According to r2SCAN+rVV10, melt-quenched amorphous Al₀.₆₄Si₀.₂₅B₀.₁₁OxNy (N/(N+O) = 0.39) (remark: a learned potential made the glass) has a longitudinal sound velocity of 8.33 km s⁻¹ and a transverse sound velocity of 4.71 km s⁻¹.

At the r2SCAN+rVV10 level, melt-quenched amorphous Nb₀.₉₄Ta₀.₀₆O₂.₅ (remark: a learned potential made the glass; the cells have voids) shows a longitudinal sound velocity of 4.39 km s⁻¹ and a transverse sound velocity of 2.38 km s⁻¹.

At the r2SCAN+rVV10 level, amorphous B53Mg47 oxynitride with 32% N (remark: a learned potential made the glass) shows a longitudinal sound velocity of 7.22 km s⁻¹ and a transverse sound velocity of 3.86 km s⁻¹.

At the r2SCAN+rVV10 level, melt-quenched amorphous Si₀.₇₂Ca₀.₁₇B₀.₁₁OxNy (N/(N+O) = 0.59) (remark: a learned potential made the glass) shows a longitudinal sound velocity of 7.60 km s⁻¹ and a transverse sound velocity of 4.38 km s⁻¹.

At the r2SCAN+rVV10 level, melt-quenched amorphous Si₀.₈B₀.₂OxNy (N/(N+O) = 0.53) (remark: a learned potential made the glass; the cells have voids) shows a longitudinal sound velocity of 8.09 km s⁻¹ and a transverse sound velocity of 4.74 km s⁻¹.

According to r2SCAN+rVV10, melt-quenched amorphous Si₀.₅₂Y₀.₂₈B₀.₂OxNy (N/(N+O) = 0.48) (remark: a learned potential made the glass) has a longitudinal sound velocity of 6.66 km s⁻¹ and a transverse sound velocity of 3.60 km s⁻¹.

According to r2SCAN+rVV10, melt-quenched amorphous Si₀.₅₆B₀.₄₄O₁.₇₈ (remark: a learned potential made the glass; the cells have voids) has a longitudinal sound velocity of 4.84 km s⁻¹ and a transverse sound velocity of 2.88 km s⁻¹.

At the r2SCAN+rVV10 level, melt-quenched amorphous Si₀.₅₈B₀.₃₂P₀.₁O₁.₈₉ (remark: a learned potential made the glass; the cells have voids) shows a longitudinal sound velocity of 5.19 km s⁻¹ and a transverse sound velocity of 3.11 km s⁻¹.